Within RPBE-D3//r2SCAN+rVV10, CH4 adsorbed on hydroxylated α-Al2O3(1-102), with 4.1 terminal OH and 4.1 bridging OH per nm² (coverage 0.82 per nm², intact) (remark: not checked against measurements) is found to have an E_ads (negative for stable adsorption) of -0.22 eV.
atomic F adsorbed on Ru/Si-terminated CsCl-type RuSi(110) precovered with 12.3 F per nm² (0.97 nm² cell) was studied in r2SCAN+rVV10//rev-vdW-DF2 (remark: the same calculation in rev-vdW-DF2 missed its lab check on clean surfaces; the surface itself rearranges; the layer rearranges into a lower form than its reference; the layer has a lower arrangement that the search missed; may include a further rebuilding of the surface), where its adsorption energy (negative values indicate binding) equals -4.11 eV.
trisilylamine adsorbed on chlorinated rutile TiO2(110), with 2.6 terminal Cl and 2.6 bridging Cl per nm² (coverage 0.87 per nm², intact) was studied in ωB97M-V//r2SCAN+rVV10 (remark: not checked against measurements; depends on the slab's thickness; at best metastable, as a reacted form is lower in r2SCAN+rVV10), where its E_ads (negative for stable adsorption) equals -1.07 eV.
Within RPBE//rev-vdW-DF2, SiH2I2 adsorbed on Si-terminated IrSi(011) (axes b < a < c) carrying 8.3 preadsorbed I per nm² (1.57 nm² cell) (remark: the same calculation in rev-vdW-DF2 missed its lab check on clean surfaces) is found to have an adsorption energy (negative values indicate binding) of 0.27 eV.
Within rev-vdW-DF2, Al(CH3)2Cl adsorbed on Al-terminated θ-CuAl2(001) precovered with 2.2 Me-amd per nm² (1.83 nm² cell, Me-amd: N,N'-dimethylacetamidinate) (remark: this method missed its lab check on clean surfaces; the layer rearranges into a lower form than its reference) is found to have an adsorption energy (negative values indicate binding) of -1.52 eV.
SiH2I2 adsorbed on the Si-terminated Mo3Si(110) surface pre-covered by 7.4 Br nm⁻² (1.35 nm² cell) was studied in r2SCAN+rVV10//rev-vdW-DF2 (remark: the same calculation in rev-vdW-DF2 missed its lab check on clean surfaces), where its adsorption energy (negative values indicate binding) equals -0.45 eV.
trisilylamine adsorbed on hydroxylated wurtzite ZnO(0001), with 5.6 bridging OH per nm² (coverage 0.92 per nm², intact) was studied in ωB97M-V//r2SCAN+rVV10 (remark: not checked against measurements; the slab has an unscreened polarization field; at best metastable, as a reacted form is lower in r2SCAN+rVV10; a bond of the surface opens), where its E_ads (negative for stable adsorption) equals -1.27 eV.
N2H4 adsorbed on bare GaAs(110) (coverage 0.74 per nm², intact) was studied in HSE06-D3//r2SCAN+rVV10 (remark: the same calculation in r2SCAN+rVV10 missed its lab check), where its E_ads (negative for stable adsorption) equals -1.46 eV.
EtOH adsorbed on α-cristobalite SiO2(101) with 4.9 OCH3 per nm² (coverage 0.61 per nm², intact) was studied in HSE06-D3//r2SCAN+rVV10 (remark: not checked against measurements; distant slab atoms move, so it may depend on the cell's size), where its E_ads (negative for stable adsorption) equals -0.45 eV.
Mo(PhEt)2 adsorbed on Mo(110) precovered with 4.6 NH per nm² (1.75 nm² cell, PhEt: ethylbenzene) was studied in rev-vdW-DF2 (remark: this method missed its lab check on clean surfaces), where its adsorption energy (negative values indicate binding) equals -1.40 eV and its shift in adsorption energy vs. the clean surface (positive if weaker) equals 0.80 eV.
CO adsorbed on Si-terminated tetragonal MoSi2(112) precovered with 9.7 CO per nm² (1.24 nm² cell) was studied in RPBE//rev-vdW-DF2 (remark: the same calculation in rev-vdW-DF2 missed its lab check on clean surfaces; the surface itself rearranges; the layer rearranges into a lower form than its reference; the layer has a lower arrangement that the search missed; may include a further rebuilding of the surface), where its adsorption energy (negative values indicate binding) equals 1.23 eV and its shift in adsorption energy vs. the clean surface (positive if weaker) equals 1.54 eV.
Within ωB97M-V//r2SCAN+rVV10, PH3 adsorbed on Ge(110), with one H on each top Ge atom (coverage 0.74 per nm², intact) (remark: not checked against measurements) is found to have an E_ads (negative for stable adsorption) of -0.18 eV.
MoCl5/GaN(0001) with OH and H2O on the top-layer Ga atoms in a 3:1 ratio (coverage 0.95 per nm², intact) was studied in r2SCAN+rVV10 (remark: not checked against measurements; the slab has an unscreened polarization field; the surface is metastable, as it has a lower form; at best metastable, as a reacted form is lower in r2SCAN+rVV10; a bond of the surface opens), where its E_ads (negative for stable adsorption) equals -1.80 eV.
Within rev-vdW-DF2//r2SCAN+rVV10, Si2Cl6 adsorbate on bixbyite Y2O3(111) bearing 3.1 bridging F per nm² from fluorination (coverage 0.52 per nm², intact) (remark: not checked against measurements; at best metastable, as a reacted form is lower in r2SCAN+rVV10) is found to have an E_ads (negative for stable adsorption) of -1.97 eV.
Within r2SCAN+rVV10//rev-vdW-DF2, Si2Cl6 adsorbed on the Si-terminated TaSi2(10-12) surface pre-covered by 7.9 Cl nm⁻² (1.53 nm² cell) (remark: the same calculation in rev-vdW-DF2 missed its lab check on clean surfaces; the surface itself rearranges; the layer rearranges into a lower form than its reference; an adsorbed state may be short-lived; may include a further rebuilding of the surface) is found to have an adsorption energy (negative values indicate binding) of -0.43 eV and a shift in adsorption energy vs. the clean surface (positive if weaker) of 0.11 eV.
bare m-ZrO2(-111) with adsorbed HCHO (coverage 0.75 per nm², intact) was studied in r2SCAN+rVV10 (remark: a bond of the surface opens), where its E_ads (negative for stable adsorption) equals -1.84 eV.
Within rev-vdW-DF2, CH3CH2OH adsorbed on Ru(0001) with a precoverage of 2.0 CH2CHCHCH2 nm⁻² (1.02 nm² cell) (remark: this method missed its lab check on clean surfaces) is found to have an adsorption energy (negative values indicate binding) of -0.63 eV.
CH3N(CH3)CH2CHCH2(ads) on Ni2Al3(10-11) with Al termination was studied in rev-vdW-DF2 (remark: this method missed its lab check), where its adsorption energy (negative values indicate binding) equals -2.63 eV and its formation energy w.r.t. CH4(g) + NH3(g) + H2(g) equals 2.71 eV.
Ru(acac)3 adsorbed on Al-terminated RuAl(100) precovered with 14.9 Al per nm² (1.61 nm² cell, acac: acetylacetonate) was studied in r2SCAN+rVV10//rev-vdW-DF2 (remark: the same calculation in rev-vdW-DF2 missed its lab check on clean surfaces; the layer is metastable), where its adsorption energy (negative values indicate binding) equals -4.08 eV.
Within r2SCAN+rVV10, Py adsorbed on bare IrO2(110) (coverage 0.83 per nm², intact) (remark: this method missed its lab check; the thin slab distorts) is found to have an E_ads (negative for stable adsorption) of -2.90 eV.
Within rev-vdW-DF2, RhCl(PF3)2(ads) on Al-precovered Rh(111) with an Al areal density of 11.4 × 10^14 cm⁻² (1.57 nm² cell) (remark: this method missed its lab check on clean surfaces; the surface itself rearranges; the layer rearranges into a lower form than its reference; an adsorbed state may be short-lived; it may split as it lands; the search may have missed a lower arrangement of the layer) is found to have an adsorption energy (negative values indicate binding) of -4.50 eV.
C2H4/(2×1)-O/W(110) with half a monolayer of threefold-site O (coverage 0.88 per nm², intact) was studied in vdW-DF2 (remark: not checked against measurements), where its E_ads (negative for stable adsorption) equals -0.36 eV.
Within RPBE-D3//r2SCAN+rVV10, BCl3/AlN(10-10)-(OH,H) with one OH on every top Al and one H on every top N (coverage 1.08 per nm², intact) (remark: not checked against measurements; the surface is metastable, as it has a lower form; a bond of the surface opens) is found to have an E_ads (negative for stable adsorption) of -1.25 eV.
Within RPBE-D3//r2SCAN+rVV10, NH2 on the clean TiO2-terminated tetragonal SrTiO3(001) surface (coverage 0.83 per nm², intact) (remark: not checked against measurements; the real surface's reconstruction is left out) is found to have an E_ads (negative for stable adsorption) of -1.08 eV.
Within ωB97M-V//r2SCAN+rVV10, AsH3 on pristine cubic (bixbyite) In2O3(111) (coverage 0.56 per nm², intact) (remark: not checked against measurements; at best metastable, as a reacted form is lower in r2SCAN+rVV10) is found to have an E_ads (negative for stable adsorption) of -0.59 eV.
Within HSE06-D3//r2SCAN+rVV10, ZrCl4 adsorbed on bare C(100)-(2×1), symmetric-dimer reconstruction (coverage 0.99 per nm², intact) (remark: the same calculation in r2SCAN+rVV10 missed its lab check; partly dissociated, with a bond stretched by over 18%) is found to have an E_ads (negative for stable adsorption) of -1.97 eV.
Within optB88-vdW//rev-vdW-DF2, CH4 adsorbed on the Al(CH3)-precovered (6.6 nm⁻²), Al/Co-terminated CoAl(110) surface (0.91 nm² cell) (remark: the same calculation in rev-vdW-DF2 missed its lab check on clean surfaces) is found to have an adsorption energy (negative values indicate binding) of -0.14 eV and a shift in adsorption energy vs. the clean surface (positive if weaker) of 0.01 eV.
Within r2SCAN+rVV10//rev-vdW-DF2, Ni(dmap)2 adsorbed on Al/Ni-terminated NiAl(110) precovered with 12.2 Al per nm² (1.64 nm² cell, dmap: 1-dimethylamino-2-propoxide) (remark: the same calculation in rev-vdW-DF2 missed its lab check on clean surfaces) is found to have an adsorption energy (negative values indicate binding) of -2.80 eV and a shift in adsorption energy vs. the clean surface (positive if weaker) of -0.30 eV.
Within r2SCAN+rVV10, HBr adsorbed on Cu(100), with half a layer of Cl in fourfold hollows (c(2×2)) (coverage 0.99 per nm², intact) (remark: not checked against measurements) is found to have an E_ads (negative for stable adsorption) of -0.18 eV.
N2 on the unhydroxylated, clean rutile SnO2(110) slab (coverage 0.78 per nm², intact) was studied in ωB97M-V//r2SCAN+rVV10 (remark: depends on the slab's thickness), where its E_ads (negative for stable adsorption) equals -0.44 eV.
Within RPBE, N(ads) on bare Ag(111), atomic adsorption (coverage 0.87 per nm²) (remark: the same calculation in r2SCAN+rVV10 missed its lab check) is found to have an E_ads (negative for stable adsorption) of -1.87 eV and an adsorption energy relative to ½ N2 of 3.19 eV.
Within rev-vdW-DF2, atomic Cl adsorbed on Ni/Si-terminated NiSi(111) precovered with 5.2 I per nm² (1.16 nm² cell) (remark: this method missed its lab check on clean surfaces; the layer rearranges into a higher form than its reference, and a lower one may exist) is found to have an adsorption energy (negative values indicate binding) of -3.05 eV and a shift in adsorption energy vs. the clean surface (positive if weaker) of 0.79 eV.